DFT results

Experimentally, BeTe (F-43m) has a cohesive energy of 661 kJ/mol (heats of formation). Experimentally, BeTe (zincblende, F-43m) has a density of 5.09 g/cm³ (calculated density). We ran DFT (r2SCAN) on wurtzite BeTe (P63mc) and found that its density is 4.99 g/cm³, its energy above competing phases is 6 meV/atom and its cohesive energy is 3.49 eV/atom. We ran r²SCAN+U on RhFeO3 (R3c, No. 161) and found that its largest atomic moment is 3.88 μB, its magnetisation is 0.00 T and its lead of parallel spins over the best other order is -123 meV per magnetic atom.